At the MACE-MPA-0+D3(BJ) (machine-learned potential) level, W4SSe7 (P3m1) (-1% uniaxial strain along [11-20]) shows a cell volume per atom of 20 A^3/atom.